Simulation summary

crystal & case & theory & remark & result \\
\hline
SiO2 on (001) silicon (model 3) & Si atom (bonded to 3 Si at 2.35 to 2.50 Å; 2.1 Å from the defect's centre; 3.7 Å into the Si from the interface) at a Si vacancy (charge 0; 4.8 Å into the Si from the interface) in a stack & r²SCAN ΔSCF on HSE06 geometries & atoms' shifts narrowly missed their lab check; one small model of the interface; the frozen core made Si's shifts 12% too large in test molecules & Si 2p core-level binding-energy shift ΔEB from the average peak position inside the pristine silicon 0.15 eV \\
diamond cubic Si & Ga_Si-Se_Si, charge +1, atom: Si with 3 Si at 2.35 to 2.36 Å and 1 Se at 2.46 Å, 2.5 Å from the defect & PBEsol ΔSCF on r²SCAN geometries & such values missed their lab check; one k-point can split like atoms by about 0.3 eV; the frozen core may make Si's shifts 10 to 20% too large; less sure, as charge may have moved towards the hole & Si 2p binding energy shift with respect to the pristine bulk 1.03 eV \\